Computed values

compound, space group, system, functional, remark, result
Ti2MoNi, Fm-3m, -, DFT-r2SCAN, -, energy of formation -0.29 eV per atom
Cs2NaCdF6, Fm-3m, +3.6% biaxial strain in the (001) plane, DFT-HSE06, without LO-TO splitting, top optical phonon 463 cm⁻¹
aluminum orthoniobate (AlNbO4), "Cmmm, no. 65", biaxially strained by +2% in the (100) plane, DFT-HSE06, -, longest distance from Al to its first shell of neighbours 2.010 Å; strain normal to the (100) plane -0.384 %
MoPt2-type VPt2, Immm, -, WC, -, density of states within about 0.2 eV of the Fermi level 0.694 states/eV per atom; mean Fermi velocity 4.596 10⁵ m/s